DFT results

SmAgUO5 (P21/c, #14) was studied in DFT-r2SCAN (remark: 4f levels left out), where its computed least direct gap equals 1.17 eV.
Within DFT-r2SCAN, the (010) NbV2Mn6 surface (Fmmm, #69) is found to have a surface energy of 1.91 J/m2.
the (10-11) ordered RuSe0.5S1.5 surface (R-3, #148) was studied in r2SCAN+rVV10, where its surface energy equals 1.41 J/m2.
Fe3N3H2 (Cm) was studied in DFT-r2SCAN, where its density equals 4.33 g/cm³, its energy above competing phases equals 140 meV/atom, its cohesive energy equals 4.19 eV/atom and its states at Fermi level equals 0.09 per eV per atom.
YPtCrO5 (Pna21) was studied in r2SCAN+U, where its volume equals 11.0 Å³/atom.
Within DFT-PBEsol, Ni3Pd5Ag (I4mm, #107) is found to have a density of 11.17 g/cm³, an energy above competing phases of 31 meV/atom and a states at Fermi level of 1.42 per eV per atom.
Within DFT-r2SCAN, the (210) Zr3NbNi2 surface (Fd-3m, #227) (nonmagnetic calculation) is found to have a surface energy of 2.14 J/m2.
Cu5RuO4 (C2/c) was studied in DFT-r2SCAN, where its formation energy equals -0.53 eV/atom.
Within DFT-r2SCAN, orthorhombic lanthanum titanium trioxide (Pnma, #62) is found to have a formation energy of -3.52 eV/atom.
Ta3CoB4 (C2/m, #12) was studied in DFT-r2SCAN, where its magnetic moment equals 0.00 μB/atom.
Sc4Fe2NiBe (R-3m, #166) was studied in DFT-PBEsol, where its largest atomic moment equals 1.23 μB, its magnetisation equals 0.16 T, its size of the spin polarisation at Fermi level equals 31 % and its lead of parallel spins over the best other order equals 13 meV per magnetic atom.
Be3SiO4 (C222, #21) was studied in DFT-r2SCAN, where its formation energy equals -2.60 eV/atom.